DFT results

## Y2Cu4AlGe3 (P-4m2)
DFT-r2SCAN results
Drude plasma energy ħΩ_p: 4.46 eV
RMS Fermi velocity: 6.45 ×10⁵ m/s
ρλ: 16.8 ×10⁻¹⁶ Ω m²
min. plasma freq.: 3.87 eV
largest principal value of ωp: 4.73 eV
ρλ along the most favorable axis: 15.1 ×10⁻¹⁶ Ω m²

## SrCo2GaN (Cmcm)
DFT-HSE06 results
calculated band gap: 0.00 eV

## orthorhombic AsAu2Na4P (Amm2)
DFT-r2SCAN results
energy above the convex hull: 0.0 meV/atom
E_coh: 2.76 eV/atom
density ρ: 5.62 g/cm3
E_form (SOC): -0.582 eV/atom

## tetragonal neptunium chloride (NpCl5) (I4/m), 237Np Mössbauer parameters
r2SCAN+rVV10 results
Np isomer shift relative to NpAl2: -24 mm/s

## triclinic ClMoO4Yb (P-1)
DFT-r2SCAN results
Yb-projected spin moment magnitude from a calculation with spin-orbit coupling: 0.84 μ_B
total spin magnetic moment with spin-orbit coupling: 0.91 μB per formula unit

## monoclinic bismuth chromium selenide (BiCrSe3) (P2_1/m)
r2SCAN+rVV10 shifted to the HSE06 gap results
refractive index n (λ → ∞): 3.66
electronic dielectric constant: 13.4
real part of the complex refractive index at 589 nm: 4.03
Δn (long-wavelength limit): 0.508
optical anisotropy Δn (589 nm): 0.893
direct optical absorption onset E_onset at 1 μm⁻¹: 0.75 eV

## cubic hafnium platinum arsenide (Hf3Pt3As4) (I-43d)
DFT-r2SCAN results
stiffness coefficient c11: 241 GPa
stiffness coefficient c12: 119 GPa
stiffness coefficient c44: 33.2 GPa

## orthorhombic ScZnAl2 intermetallic (Ama2)
DFT-r2SCAN results
mean Bader atomic volume of scandium: 11.6 Å^3
mean Bader atomic volume of zinc: 18.9 Å^3
mean Bader atomic volume of aluminum: 18.3 Å^3

## orthorhombic YIn4 intermetallic (Imma)
DFT-r2SCAN results
stiffness coefficient c11: 80.7 GPa
stiffness coefficient c12: 48.6 GPa
stiffness coefficient c13: 54.8 GPa
stiffness coefficient c22: 86.2 GPa
stiffness coefficient c23: 37.3 GPa
stiffness coefficient c33: 64.3 GPa

## trigonal hafnium tantalum tin carbide (HfTaSnC) (P-3m1)
DFT-r2SCAN results
atomic volume: 16.5 Å³ per atom

## tetragonal Pd2PtAu intermetallic (P4/mmm)
DFT-r2SCAN results
stiffness coefficient c11: 284 GPa
stiffness coefficient c12: 130 GPa
stiffness coefficient c13: 170 GPa
stiffness coefficient c33: 232 GPa
stiffness coefficient c44: 71.3 GPa
stiffness coefficient c66: 33.8 GPa

## hexagonal CaZnSn intermetallic (P6_3/mmc)
DFT-r2SCAN results
modulus of the zinc nuclear quadrupole coupling e²Qq/h: 28.1 MHz
maximum zinc nuclear quadrupole resonance (NQR) frequency: 8.44 MHz
Vzz at the Sn nucleus: -3.69 ×10²¹ V/m²
Sn quadrupolar asymmetry parameter ηQ: 0.00

## monoclinic SbSnTe2Y4 (P2/m)
r2SCAN+rVV10 results
yttrium 4d occupation number per atom: 2.0
band center ε_4d − EF of occupied Y states: -3.02 eV
tin 5s occupation number per atom: 1.4
band center ε_5s − EF of occupied Sn states: -7.55 eV
tin 5p occupation number per atom: 3.3
band center ε_5p − EF of occupied Sn states: -1.87 eV

## cubic LiScPdAl intermetallic (F-43m)
DFT-r2SCAN results
real permittivity ε′ at 633 nm: 4.8
imaginary part of the dielectric constant at a wavelength of 633 nm: 22

## orthorhombic Cu3S4Te (Pmn2_1)
DFT-r2SCAN results
N(EF) with SOC: 0.69 per eV per atom

## TiTaWRh (F-43m)
DFT-r2SCAN results
CIE L*: 85
CIE 1976 a* coordinate: -5
colour coordinate b*: 2
C*: 6